{"compound": "Ga2NP", "space_group": "Pmc21", "system": "(110) surface plane, 6.1 Å slab", "method": "r2SCAN meta-GGA", "surface energy per unit area [J/m^2]": 0.76}
{"compound": "Ta3Mo", "space_group": "Fm-3m", "system": "(110) surface plane, 9.2 Å slab", "method": "r2SCAN meta-GGA", "surface energy per unit area [J/m^2]": 2.60}
{"compound": "GdTaO4", "space_group": "P2/c", "system": "Ti-on-Ta substitution, 12.5% Ti doping", "method": "DFT (PBEsol)", "net spin magnetic moment per cell [μ_B]": 55, "largest single-site spin moment (m_max) [μ_B]": 6.858}
{"compound": "VMnRuZn", "space_group": "F-43m", "method": "MACE-MPA-0 (machine-learned potential)", "v_L (polycrystal) [km/s]": 5.356, "transverse elastic wave velocity in the polycrystal [km/s]": 2.732, "elastic Debye temperature θ_D [K]": 383.7}